At the HSE06+D3(BJ) level, C8H14O4 [P1] (at 2 GPa) shows a calculated lowest direct bandgap of 6.868 eV.

According to HSE12s, HgAl2Po4 [I-4] (+2% biaxial strain in the (001) plane) has a calculated lowest direct bandgap of 0.844 eV.